At the HSE06 hybrid DFT level, K2NiF4-type rubidium tetrafluorozincate shows a computed bandgap energy of 6.7 eV.